1. Mg8Cd8Sn16P31N (P1), (-111) surface: r²SCAN (remark: may be polar) surface energy 0.80 J/m²
2. (100) Cu2NS4 surface (C2/m): r2SCAN+rVV10 surface energy 0.07 J/m²
3. InGa2Te3 (C2/m), (001) surface: r2SCAN+rVV10 surface energy 0.09 J/m²
4. (010) Al3GaSb3As surface (Pmn21): r2SCAN+rVV10 surface energy 0.69 J/m²
5. (101) Sn7InSr8O24 surface (P-1): r²SCAN surface energy 1.34 J/m²
6. LiNdCl4 (I41/a), (101) surface: r2SCAN+rVV10 surface energy 0.37 J/m²
7. (0001) SnLiP surface (P63mc): r2SCAN+rVV10 (remark: may be polar) surface energy 0.60 J/m²
8. (201) Os5Ti4Ge surface (C2/m): r²SCAN surface energy 3.03 J/m²
9. (011) NbY3O7 surface (C2221): r²SCAN surface energy 0.87 J/m²
10. (11-1) Al2Ga2GeSb2Te surface (C2): r2SCAN+rVV10 surface energy 0.73 J/m²
11. (110) Th3Sr2Na3F18 surface (I-43m): r²SCAN (remark: may be polar) surface energy 0.61 J/m²
12. Cu3HfTa3O12 (R-3), (10-11) surface: r²SCAN surface energy 1.28 J/m²
13. MAB phase Mo2AlB2 (Cmmm), (130) surface: LDA surface energy 2.82 J/m²
14. (10-10) Zn5Sr surface (P6/mmm): r²SCAN surface energy 0.91 J/m²
15. (-311) MoY7Si8O28 surface (P1): r²SCAN (remark: may be polar) surface energy 1.22 J/m²
16. (100) Zr15Hf4ScLiO39 surface (P1): r²SCAN surface energy 1.27 J/m²
17. TlBi15O8F32 (P1), (11-1) surface: r2SCAN+rVV10 surface energy 0.56 J/m²
18. (11-20) Zr6FeBr12 surface (R-3): r2SCAN+rVV10 surface energy 0.22 J/m²
19. (10-12) Li2TeCl6 surface (P-31m): r2SCAN+rVV10 surface energy 0.17 J/m²
20. (112) CuRhMg2Sb2 surface (P-4m2): r²SCAN surface energy 0.99 J/m²
21. (131) Bi2Sr6Te3 surface (C2/m): r2SCAN+rVV10 surface energy 0.41 J/m²
22. Lu3Cu3AlSi2 (Cmc21), (201) surface: r²SCAN surface energy 1.58 J/m²
23. La2AcWO6Cl3 (P21/m), (001) surface: r2SCAN+rVV10 surface energy 0.72 J/m²
24. (111) Al3La5Ge3O18 surface (P-1): r²SCAN surface energy 1.44 J/m²
25. (101) AuBaH surface (P4/nmm): r²SCAN surface energy 0.36 J/m²
26. ZrNbNi6 (Pmm2), (100) surface, no spin: GGA-PBEsol surface energy 2.34 J/m²
27. (0001) MgCaBa4H12 surface (P-3m1): r²SCAN surface energy 0.43 J/m²
28. AgAu2In3O6 (C2/m), (31-1) surface: r2SCAN+rVV10 surface energy 0.97 J/m²
29. (001) Nb5Ti2Rb2O10 surface (I4/mmm): r²SCAN surface energy 0.16 J/m²
30. (100) Ga2Ni3GeSi3 surface (Pmmn), NM calculation: r²SCAN surface energy 1.39 J/m²
31. (20-21) Sn2PtRu surface (P-3m1): r²SCAN surface energy 1.18 J/m²
32. (120) BiCs3S4 surface (Pnma): r²SCAN surface energy 0.17 J/m²